Relaxed structures from a DFT study of these cases:
- an O vacancy with added H near the interface of amorphous Al2O3 on β-Ga2O3(-201)
- an O vacancy near the interface of amorphous Al2O3 on β-Ga2O3(-201)

They can include metastable forms and reference structures, such as a clean host or a free molecule. Learned potentials proposed many of the starting structures, and made any amorphous part.

A periodic cell (Al48Ga60HO161, charge +3), relaxed in r2SCAN:
270
Lattice="10.5862 0 0 0.3246 10.5813 0 0 0 25.3893" pbc="T T T"
Al 0.414 9.963 0.029
Ga 5.938 8.705 0.138
Ga 3.642 6.676 0.226
Ga 7.779 0.169 0.414
Ga 9.841 2.26 0.361
Ga 1.646 4.24 0.494
O 3.337 4.877 0.816
O 5.413 6.962 0.771
O 7.578 9.094 1.028
O 0.941 2.672 1.104
O 0.362 5.537 1.075
O 4.738 9.977 1.101
O 9.55 0.481 1.169
O 6.17 4.048 1.183
O 8.36 6.16 1.159
O 6.628 1.461 1.268
O 3.849 1.93 1.257
O 2.578 7.718 1.278
O 10.456 8.509 1.293
O 1.815 10.448 1.313
O 8.763 3.405 1.384
Ga 6.423 5.904 2.014
Ga 4.313 3.781 2.088
Ga 2.053 1.61 2.244
Ga 1.011 7.203 2.238
Ga 8.664 8.038 2.179
Ga 3.187 9.292 2.163
Ga 5.048 0.807 2.425
Ga 7.245 2.914 2.497
Ga 9.355 4.962 2.465
Ga 10.819 10.123 2.627
O 4.913 5.325 3.128
O 7.096 7.37 3.147
O 2.735 3.23 3.16
O 3.299 0.389 3.303
O 5.489 2.529 3.345
O 9.877 6.726 3.256
O 7.657 4.643 3.367
O 2.045 6.051 3.434
O 4.262 8.206 3.424
O 1.469 8.84 3.4
O 0.608 1.081 3.497
O 9.241 9.452 3.452
O 6.433 10.268 3.519
O 8.306 1.78 3.608
O 10.493 3.944 3.569
Ga 3.761 6.51 3.949
Ga 5.968 8.543 4.007
Ga 7.78 0.108 4.145
Ga 9.993 2.276 4.145
Ga 1.633 4.375 4.063
Ga 9.765 6.869 5.122
Ga 3.206 0.503 5.154
Ga 5.395 2.628 5.195
Ga 7.576 4.753 5.208
Ga 1.392 8.942 5.235
O 4.898 0.949 5.747
O 7.08 3.077 5.784
O 9.271 5.204 5.755
O 0.851 7.277 5.762
O 3.067 9.426 5.775
O 4.244 3.822 5.946
O 1.496 4.48 5.94
O 3.672 6.6 5.872
O 5.869 8.697 5.905
O 7.699 0.245 5.997
O 2.078 1.699 5.97
O 9.881 2.382 6.004
O 6.427 5.946 5.954
O 8.622 8.038 5.951
O 10.81 10.149 5.99
Ga 2.696 3.237 6.945
Ga 4.869 5.368 6.915
Ga 7.07 7.473 6.94
Ga 4.112 8.332 6.938
Ga 0.518 1.122 6.961
Ga 8.129 2.007 7.009
Ga 10.306 4.133 6.987
Ga 1.911 6.224 6.951
Ga 9.245 9.571 6.959
Ga 6.272 10.457 6.967
O 9.34 0.755 8.009
O 6.58 1.408 8.021
O 0.942 2.885 7.999
O 8.761 3.545 8.042
O 3.132 4.999 7.965
O 0.37 5.641 8.03
O 5.296 7.101 7.985
O 2.546 7.763 7.981
O 7.481 9.204 7.992
O 4.741 9.86 8.002
O 1.541 0.076 8.24
O 3.726 2.193 8.232
O 5.895 4.329 8.243
O 8.086 6.427 8.244
O 10.26 8.529 8.245
Ga 3.259 0.489 8.722
Ga 5.433 2.625 8.736
Ga 1.384 8.96 8.729
Ga 7.601 4.747 8.776
Ga 9.792 6.841 8.774
Ga 9.245 0.858 9.846
Ga 0.838 2.991 9.836
Ga 3.04 5.09 9.8
Ga 5.236 7.192 9.83
Ga 7.405 9.309 9.836
O 2.524 3.443 10.448
O 0.331 1.332 10.468
O 4.686 5.557 10.499
O 6.898 7.656 10.479
O 9.066 9.782 10.481
O 3.161 0.583 10.612
O 5.366 2.717 10.621
O 1.889 6.275 10.602
O 1.276 9.077 10.623
O 6.242 10.495 10.636
O 8.111 2.052 10.676
O 10.282 4.174 10.678
O 7.529 4.867 10.675
O 9.701 6.966 10.676
O 4.078 8.352 10.679
Ga 2.47 7.835 11.535
Ga 1.388 0.235 11.629
Ga 6.536 1.46 11.599
Ga 3.597 2.307 11.569
Ga 5.803 4.468 11.633
Ga 0.321 5.727 11.603
Ga 4.686 9.932 11.614
Ga 8.719 3.612 11.654
Ga 7.935 6.6 11.73
Ga 10.126 8.692 11.691
O 4.787 1.12 12.678
O 2.05 1.776 12.654
O 7.011 3.286 12.728
O 4.295 3.788 12.66
O 6.318 6.033 12.722
O 0.842 7.412 12.708
O 8.591 8.132 12.746
O 2.912 9.573 12.669
O 10.748 10.222 12.71
O 9.165 5.389 12.803
O 7.521 0.433 12.911
O 9.735 2.571 12.918
O 1.374 4.692 12.892
O 5.679 8.884 12.905
O 3.328 6.787 13.106
Ga 9.238 0.872 13.337
Ga 3.14 4.918 13.348
Ga 0.871 2.978 13.353
Ga 7.383 9.314 13.414
Ga 5.136 7.228 13.453
Al 1.615 6.883 14.239
Al 4.689 1.271 14.448
Al 2.826 9.764 14.42
Al 6.922 3.418 14.491
Al 9.237 5.53 14.597
O 6.308 1.817 15.008
O 4.47 10.232 14.966
O 1.35 0.332 15.126
O 0.317 5.96 15.106
O 9.115 0.943 15.237
O 0.799 2.969 15.217
O 8.564 3.883 15.183
O 5.671 4.558 15.165
O 2.869 5.222 15.174
O 2.255 8.251 15.182
O 3.569 2.424 15.272
O 8.051 6.686 15.33
O 5.357 7.384 15.31
O 7.355 9.482 15.308
Al 6.427 6.054 15.891
Al 1.985 1.819 15.981
Al 7.231 0.693 16.078
Al 4.072 3.994 16.069
Al 9.767 2.803 16.201
Al 5.532 9.067 16.167
Al 10.742 10.573 16.16
Al 1.316 5.174 16.506
Al 8.295 8.104 16.511
Al 2.37 8.334 17.006
O 9.265 9.637 16.957
O 5.712 0.123 17.08
O 0.161 1.48 17.158
O 10.468 4.202 17.226
O 7.881 1.943 17.309
O 2.643 4.204 17.341
O 3.98 9.094 17.264
O 6.91 5.256 17.383
O 1.502 6.807 17.369
O 6.699 8.082 17.372
O 1.178 9.605 17.364
O 2.696 1.134 17.516
O 5.042 3.594 17.622
O 9.292 7.091 17.692
Al 4.144 0.18 17.944
H 9.587 9.443 17.87
Al 6.861 3.454 18.112
Al 1.191 0.545 18.308
Al 8.156 5.922 18.424
Al 3.754 4.177 18.71
Al 0.34 7.357 18.752
Al 7.627 0.901 19.015
Al 10.166 4.106 18.964
O 8.406 4.215 18.968
Al 6.581 8.342 19.151
O 6.42 2.12 19.288
O 7.543 9.773 19.542
O 4.105 5.619 19.643
O 10.656 5.741 19.596
O 2.047 7.941 19.594
O 4.318 0.504 19.69
O 7.452 6.869 19.727
O 4.878 8.416 19.709
O 10.241 8.67 19.79
O 9.112 0.797 19.853
O 0.447 2.896 19.863
O 1.142 0.212 19.95
O 3.388 3.008 19.981
Al 3.566 7.236 20.118
Al 5.031 2.176 20.397
Al 9.011 9.681 20.844
Al 4.358 9.775 20.829
Al 10.505 1.324 20.926
Al 1.879 3.135 20.878
Al 1.177 9.145 20.852
O 5.69 3.795 21.045
Al 4.941 5.369 21.398
Al 0.256 5.846 21.363
Al 7.925 6.555 21.427
O 1.6 4.706 21.718
O 9.164 5.28 21.833
O 4.029 6.934 21.792
O 2.859 9.464 21.769
O 8.592 8.113 21.891
O 10.537 10.271 21.868
O 5.281 1.536 22.038
O 1.534 1.852 21.97
O 0.824 7.398 21.963
O 6.342 6.305 22.075
O 5.528 9.371 22.067
O 7.756 0.071 22.24
O 9.456 2.257 22.222
Al 6.112 0.135 22.765
Al 5.536 3.212 22.844
O 4.222 4.496 22.842
Al 5.436 7.708 22.845
Al 8.835 3.768 22.922
Al 9.192 0.702 23.222
Al 2.575 4.795 23.239
O 7.145 3.751 23.518
Al 3.057 9.451 23.578
Al 1.696 1.746 23.708
Al 0.93 7.426 23.72
Al 8.584 8.319 23.673
O 6.879 8.004 23.982
O 3.022 0.567 24.111
O 2 3.429 24.183
O 2.134 6.2 24.211
O 9.818 7.068 24.208
O 4.23 8.209 24.183
O 1.47 9.002 24.243
O 0.186 1.051 24.347
O 9.726 4.192 24.394
O 9.356 9.767 24.364
O 5.235 2.463 24.458
O 6.179 10.537 24.51
O 8.221 1.696 24.66
Al 4.457 0.999 25.167
Al 6.799 2.914 25.186
Al 9.553 5.691 25.293

A periodic cell (Al48Ga60HO161, charge +3), relaxed in r2SCAN:
270
Lattice="10.5862 0 0 0.3246 10.5813 0 0 0 25.3893" pbc="T T T"
Al 0.422 9.942 0.037
Ga 5.94 8.7 0.134
Ga 3.644 6.669 0.232
Ga 7.78 0.159 0.433
Ga 9.841 2.249 0.373
Ga 1.645 4.231 0.497
O 3.339 4.865 0.805
O 5.418 6.956 0.763
O 7.576 9.085 1.032
O 0.944 2.659 1.095
O 0.364 5.528 1.071
O 4.736 9.971 1.098
O 9.552 0.473 1.172
O 6.165 4.045 1.187
O 8.363 6.153 1.154
O 6.629 1.459 1.268
O 3.847 1.922 1.256
O 2.577 7.713 1.275
O 10.459 8.5 1.292
O 1.815 10.44 1.311
O 8.75 3.399 1.371
Ga 6.419 5.899 2.018
Ga 4.311 3.777 2.09
Ga 2.054 1.604 2.247
Ga 1.012 7.198 2.242
Ga 8.664 8.029 2.182
Ga 3.187 9.285 2.166
Ga 5.042 0.802 2.429
Ga 7.24 2.912 2.506
Ga 9.351 4.959 2.465
Ga 10.82 10.118 2.634
O 4.907 5.324 3.125
O 7.093 7.364 3.146
O 2.729 3.229 3.152
O 3.296 0.385 3.304
O 5.483 2.525 3.347
O 9.875 6.722 3.254
O 7.654 4.639 3.365
O 2.046 6.044 3.428
O 4.263 8.198 3.419
O 1.47 8.836 3.401
O 9.238 9.449 3.448
O 0.606 1.079 3.494
O 6.433 10.261 3.513
O 8.308 1.773 3.6
O 10.492 3.936 3.556
Ga 3.758 6.506 3.956
Ga 5.966 8.537 4.01
Ga 7.777 0.104 4.147
Ga 9.992 2.272 4.148
Ga 1.629 4.372 4.066
Ga 9.76 6.87 5.123
Ga 3.201 0.504 5.158
Ga 5.388 2.628 5.201
Ga 7.57 4.755 5.211
Ga 1.388 8.941 5.239
O 4.895 0.946 5.741
O 9.269 5.202 5.744
O 7.078 3.075 5.775
O 0.849 7.273 5.753
O 3.066 9.423 5.769
O 4.237 3.824 5.946
O 1.492 4.48 5.937
O 3.666 6.598 5.872
O 8.613 8.041 5.944
O 5.862 8.696 5.903
O 7.694 0.247 5.995
O 2.073 1.704 5.965
O 9.877 2.385 6.002
O 6.418 5.947 5.951
O 10.805 10.153 5.983
Ga 4.863 5.368 6.923
Ga 7.063 7.474 6.941
Ga 4.106 8.333 6.941
Ga 0.513 1.125 6.962
Ga 8.122 2.011 7.012
Ga 2.691 3.238 6.951
Ga 10.3 4.136 6.987
Ga 1.905 6.225 6.954
Ga 9.239 9.575 6.957
Ga 6.266 10.459 6.969
O 9.337 0.761 8.005
O 6.573 1.412 8.018
O 0.937 2.889 7.996
O 8.751 3.551 8.036
O 3.124 4.999 7.972
O 0.361 5.646 8.021
O 5.287 7.1 7.985
O 2.536 7.767 7.973
O 7.474 9.206 7.988
O 4.735 9.862 8
O 1.542 0.079 8.232
O 3.724 2.192 8.232
O 5.89 4.326 8.244
O 8.081 6.424 8.233
O 10.257 8.529 8.228
Ga 3.255 0.491 8.73
Ga 1.376 8.966 8.724
Ga 5.429 2.625 8.752
Ga 7.593 4.75 8.783
Ga 9.783 6.846 8.771
Ga 9.239 0.871 9.845
Ga 0.834 2.999 9.835
Ga 3.035 5.087 9.813
Ga 5.222 7.195 9.834
Ga 7.394 9.315 9.834
O 0.331 1.338 10.459
O 2.521 3.436 10.455
O 4.68 5.559 10.504
O 6.889 7.657 10.465
O 9.062 9.79 10.459
O 3.16 0.584 10.62
O 5.36 2.718 10.633
O 1.88 6.285 10.596
O 1.265 9.091 10.611
O 6.239 10.5 10.641
O 8.1 2.069 10.659
O 10.27 4.192 10.652
O 7.515 4.874 10.681
O 9.687 6.978 10.662
O 4.053 8.362 10.659
Ga 2.454 7.849 11.522
Ga 1.38 0.236 11.627
Ga 6.543 1.465 11.613
Ga 3.604 2.305 11.592
Ga 8.712 3.625 11.645
Ga 0.303 5.739 11.588
Ga 4.675 9.932 11.613
Ga 5.795 4.472 11.658
Ga 7.918 6.612 11.732
Ga 10.102 8.714 11.685
O 4.805 1.112 12.696
O 2.057 1.759 12.667
O 7.014 3.279 12.74
O 4.279 3.8 12.662
O 6.299 6.042 12.729
O 0.807 7.447 12.678
O 8.566 8.149 12.726
O 2.881 9.566 12.682
O 10.743 10.239 12.703
O 9.165 5.417 12.795
O 7.554 0.433 12.894
O 9.756 2.598 12.874
O 1.375 4.707 12.868
O 5.642 8.862 12.869
O 3.284 6.799 13.139
Ga 9.258 0.906 13.349
Ga 0.887 2.994 13.317
Ga 3.13 4.925 13.376
Ga 7.342 9.325 13.386
Ga 5.112 7.225 13.482
Al 1.567 6.955 14.2
Al 2.786 9.757 14.441
Al 4.756 1.214 14.48
Al 6.957 3.371 14.517
Al 9.246 5.568 14.594
O 6.374 1.758 15.044
O 4.427 10.211 14.971
O 0.353 5.964 15.073
O 9.226 1.156 15.212
O 0.885 2.959 15.182
O 8.595 3.915 15.163
O 5.716 4.524 15.182
O 2.925 5.134 15.206
O 2.218 8.248 15.216
O 7.152 9.482 15.225
O 1.32 0.263 15.252
O 3.625 2.366 15.284
O 5.325 7.345 15.335
O 8.08 6.719 15.358
Al 2.029 1.769 15.941
Al 6.457 6.052 15.899
Al 7.3 0.555 16.136
Al 9.828 2.816 16.077
Al 4.126 3.937 16.076
Al 5.511 9.064 16.156
Al 10.303 0.037 16.285
Al 1.397 5.146 16.453
Al 8.34 8.175 16.558
O 9.052 9.822 16.724
Al 2.345 8.296 17.041
O 5.666 0.081 17.119
O 10.516 4.22 17.147
O 0.138 1.55 17.204
O 3.914 9.106 17.272
O 7.85 1.878 17.353
O 2.679 4.171 17.37
O 6.923 5.219 17.385
O 1.524 6.745 17.378
O 6.713 8.064 17.369
O 0.974 9.444 17.408
O 2.681 1.239 17.568
O 5.081 3.536 17.643
O 9.309 7.092 17.716
Al 4.09 0.172 17.956
Al 6.9 3.38 18.106
H 0.565 9.491 18.312
Al 8.156 5.903 18.409
Al 1.222 1.346 18.593
Al 3.805 4.154 18.712
Al 0.322 7.288 18.721
Al 10.222 4.113 18.865
O 8.472 4.192 18.942
Al 7.672 0.862 18.994
Al 6.61 8.336 19.135
O 6.477 2.09 19.345
O 0.664 2.833 19.622
O 4.139 5.595 19.648
O 10.698 5.691 19.599
O 2.094 7.936 19.553
O 7.576 9.746 19.571
O 4.306 0.503 19.703
O 7.46 6.841 19.725
O 4.907 8.405 19.698
O 10.316 8.648 19.784
O 1.115 0.226 19.873
O 9.13 0.799 19.9
O 3.42 2.984 19.995
Al 3.603 7.22 20.091
Al 5.077 2.149 20.408
Al 1.224 9.116 20.823
Al 9.029 9.646 20.833
Al 4.381 9.755 20.817
Al 1.932 3.137 20.901
Al 10.502 1.215 21.01
O 5.708 3.781 21.062
Al 4.955 5.356 21.398
Al 0.253 5.836 21.366
Al 7.927 6.531 21.422
O 1.581 4.674 21.721
O 2.867 9.469 21.749
O 9.17 5.257 21.828
O 4.042 6.928 21.778
O 8.619 8.082 21.877
O 10.566 10.208 21.884
O 1.505 1.843 21.951
O 0.856 7.372 21.954
O 5.301 1.52 22.055
O 6.351 6.288 22.088
O 5.535 9.359 22.068
O 9.476 2.237 22.224
O 7.778 0.033 22.263
Al 6.126 0.114 22.77
O 4.212 4.476 22.828
Al 5.444 7.698 22.843
Al 5.544 3.199 22.851
Al 8.84 3.752 22.926
Al 2.575 4.787 23.247
Al 9.178 0.683 23.261
O 7.154 3.736 23.527
Al 3.064 9.443 23.566
Al 1.691 1.734 23.71
Al 0.938 7.418 23.713
Al 8.594 8.311 23.661
O 6.889 8.003 23.975
O 3.023 0.563 24.095
O 1.998 3.415 24.174
O 2.137 6.191 24.21
O 9.828 7.055 24.197
O 4.234 8.201 24.174
O 1.48 8.993 24.237
O 0.186 1.034 24.344
O 9.736 4.183 24.39
O 9.367 9.745 24.378
O 5.236 2.46 24.466
O 6.179 10.529 24.513
O 8.225 1.678 24.659
Al 4.457 0.992 25.167
Al 6.801 2.906 25.2
Al 9.558 5.683 25.289

A periodic cell (Al48Ga60HO161, charge +3), relaxed in r2SCAN:
270
Lattice="10.5862 0 0 0.3246 10.5813 0 0 0 25.3893" pbc="T T T"
Al 0.431 9.944 0.055
Ga 3.657 6.658 0.238
Ga 5.941 8.692 0.153
Ga 7.806 0.152 0.444
Ga 9.862 2.257 0.377
Ga 1.667 4.239 0.463
O 3.359 4.856 0.818
O 5.426 6.947 0.79
O 7.586 9.076 1.042
O 0.971 2.671 1.098
O 0.379 5.521 1.085
O 4.739 9.955 1.111
O 9.567 0.476 1.196
O 3.864 1.916 1.248
O 6.189 4.021 1.165
O 8.367 6.141 1.176
O 6.631 1.439 1.267
O 2.587 7.695 1.289
O 10.467 8.494 1.318
O 1.827 10.433 1.323
O 8.8 3.391 1.42
Ga 6.443 5.885 2.02
Ga 4.325 3.761 2.089
Ga 2.065 1.599 2.242
Ga 1.022 7.181 2.245
Ga 8.675 8.022 2.194
Ga 3.194 9.274 2.171
Ga 5.055 0.79 2.419
Ga 7.257 2.899 2.485
Ga 9.37 4.945 2.486
Ga 10.831 10.108 2.645
O 4.929 5.304 3.128
O 2.756 3.207 3.169
O 7.109 7.354 3.162
O 3.309 0.377 3.3
O 5.499 2.515 3.338
O 9.888 6.708 3.266
O 7.659 4.629 3.367
O 2.058 6.032 3.44
O 4.271 8.189 3.43
O 1.483 8.824 3.408
O 0.62 1.07 3.502
O 9.249 9.438 3.467
O 6.438 10.254 3.519
O 8.309 1.767 3.611
O 10.508 3.931 3.586
Ga 3.775 6.49 3.945
Ga 5.976 8.528 4.006
Ga 7.783 0.097 4.144
Ga 9.998 2.261 4.141
Ga 1.651 4.354 4.064
Ga 3.212 0.494 5.147
Ga 9.77 6.857 5.128
Ga 5.399 2.617 5.186
Ga 7.577 4.741 5.206
Ga 1.401 8.928 5.238
O 4.902 0.94 5.745
O 7.081 3.066 5.784
O 9.271 5.194 5.758
O 0.855 7.266 5.768
O 3.074 9.418 5.777
O 4.247 3.812 5.936
O 1.502 4.47 5.94
O 3.678 6.587 5.868
O 5.873 8.687 5.904
O 7.699 0.236 5.995
O 2.084 1.691 5.957
O 9.882 2.368 6.001
O 6.429 5.936 5.951
O 8.625 8.026 5.952
O 10.816 10.138 5.985
Ga 0.524 1.114 6.948
Ga 2.703 3.224 6.936
Ga 4.872 5.354 6.908
Ga 1.917 6.208 6.947
Ga 7.07 7.464 6.934
Ga 4.118 8.32 6.93
Ga 9.246 9.566 6.949
Ga 8.13 1.996 7.005
Ga 10.31 4.12 6.981
Ga 6.274 10.448 6.964
O 9.34 0.738 8.004
O 6.583 1.397 8.022
O 0.948 2.869 7.983
O 8.762 3.532 8.035
O 3.137 4.985 7.961
O 0.371 5.633 8.025
O 5.299 7.088 7.978
O 2.553 7.749 7.975
O 7.482 9.197 7.989
O 4.746 9.845 8.001
O 1.55 0.072 8.225
O 3.732 2.183 8.223
O 5.894 4.316 8.237
O 8.082 6.417 8.238
O 10.26 8.527 8.233
Ga 3.267 0.48 8.716
Ga 5.436 2.614 8.74
Ga 9.788 6.84 8.749
Ga 1.388 8.956 8.699
Ga 7.6 4.734 8.762
Ga 9.24 0.83 9.838
Ga 0.848 2.958 9.817
Ga 3.051 5.061 9.796
Ga 5.233 7.176 9.819
Ga 7.388 9.315 9.828
O 0.329 1.306 10.447
O 2.527 3.418 10.437
O 4.688 5.546 10.494
O 6.893 7.656 10.463
O 9.054 9.757 10.494
O 3.162 0.577 10.606
O 5.361 2.716 10.626
O 10.278 4.144 10.623
O 1.894 6.252 10.59
O 1.284 9.064 10.587
O 6.223 10.502 10.615
O 8.103 2.028 10.657
O 7.523 4.856 10.663
O 9.687 6.971 10.656
O 4.089 8.335 10.686
Ga 2.464 7.829 11.49
Ga 1.394 0.218 11.596
Ga 6.524 1.456 11.597
Ga 3.594 2.305 11.589
Ga 8.728 3.577 11.621
Ga 5.796 4.457 11.649
Ga 0.324 5.686 11.551
Ga 4.686 9.935 11.612
Ga 7.921 6.581 11.669
Ga 10.118 8.663 11.681
O 2.909 9.566 12.645
O 4.787 1.123 12.693
O 2.047 1.752 12.651
O 7.033 3.28 12.717
O 4.271 3.805 12.657
O 9.23 5.368 12.693
O 6.299 6.046 12.703
O 0.813 7.421 12.654
O 10.77 10.18 12.679
O 8.543 8.081 12.824
O 7.52 0.396 12.862
O 9.75 2.512 12.887
O 1.366 4.649 12.87
O 5.686 8.887 12.893
O 3.282 6.798 13.136
Ga 9.238 0.812 13.295
Ga 0.87 2.938 13.381
Ga 3.111 4.909 13.392
Ga 5.109 7.244 13.438
Ga 7.36 9.341 13.486
Al 1.599 6.998 14.18
H 8.116 7.212 14.282
Al 2.836 9.827 14.385
Al 4.74 1.242 14.488
Al 7.013 3.365 14.497
Al 9.41 5.42 14.456
O 4.486 10.189 14.915
O 6.381 1.758 14.955
O 8.695 3.899 15.023
O 8.085 6.541 15.007
O 1.439 0.448 15.123
O 5.743 4.5 15.14
O 0.408 5.973 15.054
O 9.102 0.657 15.156
O 0.808 3.043 15.249
O 2.968 5.185 15.222
O 2.192 8.343 15.153
O 3.64 2.411 15.332
O 5.411 7.385 15.3
O 7.361 9.401 15.392
Al 6.48 6.027 15.758
Al 2.024 1.939 16.044
Al 10.514 0.145 16.056
Al 4.162 3.994 16.084
Al 7.299 0.785 16.194
Al 5.477 9.102 16.197
Al 9.692 2.971 16.305
Al 1.384 5.207 16.504
O 7.987 2.425 16.944
O 5.558 0.23 16.994
Al 2.271 8.4 16.973
Al 8.173 8.709 17.016
O 0.096 1.568 17.137
O 10.477 4.338 17.25
O 7.047 5.374 17.253
O 3.872 9.137 17.253
O 0.964 9.631 17.303
O 2.663 4.164 17.356
O 1.466 6.858 17.363
O 6.555 8.225 17.535
O 8.527 10.385 17.453
O 2.584 1.143 17.574
O 5.13 3.696 17.657
O 9.215 7.395 17.683
Al 4.06 0.208 17.941
Al 6.982 3.483 18.062
Al 1.032 0.582 18.329
Al 8.188 6.045 18.379
Al 3.789 4.182 18.724
Al 0.316 7.47 18.778
Al 7.681 0.585 19.037
Al 10.164 4.174 18.992
O 8.411 4.327 18.968
O 6.57 1.99 19.119
Al 6.467 8.294 19.322
O 10.599 5.829 19.588
O 2.001 7.959 19.614
O 4.344 0.49 19.678
O 4.075 5.629 19.665
O 0.441 2.909 19.84
O 7.426 6.836 19.753
O 4.766 8.402 19.776
O 7.457 9.647 19.828
O 10.228 8.653 19.928
O 1.116 0.197 19.96
O 9.094 0.744 19.971
O 3.438 2.977 19.96
Al 3.486 7.221 20.19
Al 5.167 2.132 20.293
Al 1.908 3.108 20.836
Al 1.159 9.146 20.911
Al 4.327 9.798 20.856
Al 10.492 1.304 20.975
O 5.759 3.767 20.95
Al 9.013 9.618 20.97
Al 4.954 5.329 21.361
Al 0.26 5.857 21.363
Al 7.932 6.506 21.448
O 1.611 4.698 21.668
O 9.186 5.245 21.845
O 4 6.87 21.844
O 2.841 9.456 21.797
O 5.375 1.502 21.963
O 1.538 1.849 21.955
O 0.858 7.372 22.009
O 8.61 8.04 21.965
O 10.568 10.256 21.955
O 6.33 6.281 22.072
O 5.49 9.348 22.097
O 7.783 0 22.348
O 9.471 2.232 22.264
Al 6.119 0.093 22.775
Al 5.567 3.157 22.783
O 4.227 4.401 22.754
Al 8.853 3.746 22.935
Al 5.42 7.674 22.867
Al 2.598 4.78 23.191
Al 9.214 0.678 23.275
O 7.151 3.721 23.493
Al 3.057 9.428 23.603
Al 1.701 1.737 23.697
Al 8.584 8.29 23.733
Al 0.943 7.391 23.761
O 6.869 7.973 24.004
O 3.023 0.553 24.106
O 2.012 3.424 24.155
O 2.152 6.152 24.221
O 4.221 8.178 24.209
O 9.832 7.042 24.251
O 1.481 8.97 24.28
O 0.204 1.039 24.372
O 5.24 2.425 24.411
O 9.727 4.163 24.42
O 9.376 9.738 24.423
O 6.164 10.51 24.517
O 8.234 1.684 24.687
Al 4.458 0.981 25.159
Al 6.788 2.885 25.161
Al 9.561 5.661 25.318
